Calculated properties

crystal & system & functional & Be Bader charge q (ground state) [e] \\
\hline
indium(III) phosphide & Mg–Be defect pair (Mg$_\text{In}$–Be$_\text{In}$), charge 0, atom: Be with 4 P at 2.16 to 2.21 Å, part of the defect & r2SCAN & 1.56 \\